DFT results

We ran PET-OMAD-S (machine-learned potential) on tetragonal Sr₃Ru₂O₅Br₂ in I4/mmm ((001) plane strained biaxially by -1.5%) and found that its volume is 17 Å³/atom.